First-principles data

With GGA-PBEsol, we obtain for SrO2 in C2/c (at 2.5 GPa) a wavenumber of the lowest-lying optical phonon at the Brillouin zone centre (negative if imaginary) of 110.5 cm⁻¹, a mean κ_lat (T = 300 K) of 4.185 W m-1 K-1 and a directionally averaged lattice thermal conductivity at 300 K without isotope scattering of 4.192 W m-1 K-1.
With GGA-PBEsol, we obtain for Ge3Si4 in R3m a wavenumber of the lowest-lying optical phonon at the Brillouin zone centre (negative if imaginary) of 44.85 cm⁻¹, a mean κ_lat (T = 300 K) of 39.14 W m-1 K-1, a basal-plane (⊥ c) lattice thermal conductivity at T = 300 K of 47.72 W m-1 K-1, a phonon thermal conductivity along the c-axis at 300 K of 21.98 W m-1 K-1 and a directionally averaged lattice thermal conductivity at 300 K without isotope scattering of 44.44 W m-1 K-1.